DFT results

formula & system & theory & remark & minimum Ir–Ir distance within the cluster [angstrom] & distance to the nearest surface F atom [angstrom] & q$_B$(cluster) [e] & Hirshfeld-partitioned net spin moment on the supported cluster [μB] & cluster adhesion energy referenced to the unrelaxed gas-phase cluster in its supported shape (positive means bound) [eV] \\
\hline
6-atom iridium cluster supported on fluorinated α-Al$_2$O$_3$(0001) at a bridging fluorine coverage of 15.3 nm⁻² & most stable flat-lying geometry & r2SCAN+rVV10 & the program warned about an electronic state; the flat form isn't level & 2.30 & 3.23 & 0.10 & 2.2 & 0.73 \\